Calculated properties

At the RPBE//rev-vdW-DF2 level, CH2 adsorbed on Ir(111) precovered with 1.9 (MeCp) per nm² (1.61 nm² cell) (remark: the same calculation in rev-vdW-DF2 missed its lab check on clean surfaces; an adsorbed state may be short-lived) shows a formation energy (against CH4(g) and H2(g)) of 1.30 eV.